Computed values

Calculations on BiSb3Se2Te4 [Cm] with DFT (PBE) (remark: doubtful: the gap is so narrow that the bands may be inverted) yield an electron effective mass m* of 0.11 m_0. With DFT (PBE), we obtain for FeTeS [Pmn21] (remark: doubtful) an electron effective mass m* of 1.41 m_0. Calculations on a 2D sheet of Bi3SbSe3Te3 [Cm] (2-layer slab) with DFT-LDA yield an electron effective mass m* of 0.09 m_0. With GLLB-SC, we obtain for ordered W0.5Mo0.5Te2 [Cm] (remark: doubtful) an electron effective mass m* of 0.46 m_0. Calculations on Zn8Cd2S8TeSe [Pm] with GLLB-SC yield an electron effective mass m* of 0.18 m_0. Calculations on Al2In2ScYN6 [C2] with DFT (PBE) yield an electron effective mass m* of 0.19 m_0. Calculations on a 2D sheet of rhombohedral molybdenum(IV) sulfide (2-layer slab) with rSCAN yield an electron effective mass m* of 0.45 m_0. Calculations on Th2SeS5 [Pm] with rVV10 (remark: doubtful) yield an electron effective mass m* of 0.51 m_0. With r2SCAN+rVV10, we obtain for ordered SnS1.5Se0.5 [Pm] (remark: doubtful) an electron effective mass m* of 0.35 m_0. With DFT (PBEsol), we obtain for TiHfPb2O6 [R3m] an electron effective mass m* of 1.28 m_0. Calculations on GaKCs2Cl6 [F-43m] with PBE+D4 yield an electron effective mass m* of 0.51 m_0. Calculations on Nb4Zr2CaSrO16 [C2] with DFT (PBE) yield an electron effective mass m* of 1.22 m_0.